Calculated properties

RbCoRhS3 (space group P21/m) by DFT (r2SCAN) -> magnetic moment 0.00 Bohr magnetons per atom
FeN₂Na₂ (space group Ibam, no. 72) by DFT (r2SCAN) -> magnetic moment 0.00 Bohr magnetons per atom